DFT results

LDA predicts that a neutral Cu(i) center in KCaCl3 in Cmcm (30-site supercell, all Δμ = 0 relative to the elemental phases) (remark: doubtful: it includes the strain energy of another functional's geometry) has a ΔE_f of 3.41 eV.

GGA-PBEsol gives a Sr(Bi) center in Bi2O2Te in I4/mmm (substitution level 1/10) a substitutional energy of -3.52 eV.

PET-OMat-S (machine-learned potential) predicts that a neutral Vac(Ru) center (site 1 of 3) in WMoRu5Co in Amm2 (32-site supercell, all Δμ = 0 relative to the elemental phases) has a ΔE_f of 2.53 eV.

GGA-PBEsol predicts that a film, in (100) orientation, of IrCu (parent-cubic {111} orientation, thickness of about 11 Å, with replacement of the outermost copper by silver) has an electron work function of 5.31 eV.

r²SCAN predicts that AgBS2 in C2/c has an electron effective mass of 0.77 m_0.

r²SCAN+D3(BJ) predicts that a 2D sheet of InGeTe3 in P-31m (number of layers: 2) (remark: doubtful) has an electron effective mass of 0.34 m_0.

LDA gives the (100) NbNi2 surface in Cmcm (7.8 Å thick) an electron work function of 4.93 eV.

AM05 gives a Sb(Nb) center (next to 3 C and 3 N) in Nb2MoCN2 in P3m1 (substitution level 1/8) an electronic DOS in a window of about ±0.4 eV centered on the Fermi energy of 0.144 states/eV per atom.